The (10-10) surface of Mg2CuZn3 (space group P63/mmc) was studied in r2SCAN, where its electron work function equals 4.13 eV.
The (112) surface of LaPtCd2 (space group Cmcm) was studied in r2SCAN+rVV10, where its electron work function equals 3.68 eV.